First-principles data

According to r2SCAN+rVV10, intermetallic SrCu (Pm-3m) has a B0 of 34 GPa. At the r2SCAN meta-GGA level, intermetallic Hf7Cu10 (Cmce) shows a B0 of 147 GPa.